First-principles data

Formula  Space group  Theory  Remark  Result
Rb2UPu2Se6  C2/m  r²SCAN+rVV10  -  net moment 1.09 μB/atom
hexagonal SnTa4Se8  P63/mmc, No. 194  DFT (r2SCAN)  -  mean Bader basin volume (Sn) 25.9 Å³; mean Bader basin volume (Ta) 14.4 Å³; mean Bader basin volume (Se) 28.8 Å³
triclinic CaS2O3·6H2O  P-1, No. 2  r²SCAN+rVV10  -  mean Bader charge (Ca) 1.69 e; mean Bader charge (H) 0.62 e; mean Bader charge (S) 1.32 e; mean Bader charge (O) -1.31 e
CaPdPt2B  P4/mmm  DFT (r2SCAN)  -  plasma frequency 4.05 eV; rms Fermi velocity 4.52 ×10⁵ m/s; resistivity times mean free path 17.5 ×10⁻¹⁶ Ω m²; lowest plasma frequency 3.99 eV; highest plasma frequency 4.18 eV; resistivity times mean free path along best axis 17.4 ×10⁻¹⁶ Ω m²
K3CeNb2O8  P-3m1  r²SCAN+U  -  electron density of states mass 1.6 m_e; effective density of conduction states at 300 K 5.1e+19 per cm³; distance to the next conduction band of its spin 0.00 eV; distance to the conduction bottom of the other spin 0.08 eV; hole density of states mass 26 m_e; effective density of valence states at 300 K 3.3e+21 per cm³
triclinic C14H6CrO6S  P-1, No. 2  hybrid DFT (HSE06)  -  calculated band gap 2.25 eV
tetragonal Y2MgAg2  P4/mbm, No. 127  DFT (r2SCAN)  -  volume 24.3 Å³/atom
orthorhombic InSnP14  Pnma, No. 62  DFT (r2SCAN)  -  density 3.09 g/cm³
tetragonal Ir4Zn3Ga  I4/mmm, No. 139  DFT (r2SCAN)  metallic, and in good metals electrons carry most of the heat  bulk over shear modulus 2.25; longitudinal sound speed 4.89 km/s; transverse sound speed 2.58 km/s; mean sound speed 2.89 km/s; Debye temperature 360 K; minimum lattice thermal conductivity 0.98 W/(m K)
orthorhombic La3Ni4  Cmcm, No. 63  DFT (r2SCAN)  -  mean Bader charge (La) 1.10 e; mean Bader charge (Ni) -0.83 e
hexagonal MnIrSi  P-62m, No. 189  DFT (r2SCAN)  -  colour CIELAB (L*) 74; colour CIELAB (a*) 1; colour CIELAB (b*) 4; colour CIELAB (C*) 4
monoclinic ZnSbBO5  C2/c, No. 15  DFT (r2SCAN)  -  energy above hull 87 meV/atom; cohesive energy 4.90 eV/atom; density 5.63 g/cm³; formation energy with spin-orbit coupling -1.840 eV/atom